{"compound": "Al", "space_group": "P6/mmm", "method": "GGA-PBEsol", "remark": "without LO-TO splitting", "maximum zone-center phonon frequency (no LO-TO splitting) [1/cm]": 322}
{"compound": "F3 H1 Si1", "space_group": "Cmc2₁", "system": "1.5 GPa", "method": "HSE06+D3", "remark": "without LO-TO splitting", "maximum zone-center phonon frequency (no LO-TO splitting) [1/cm]": 2431}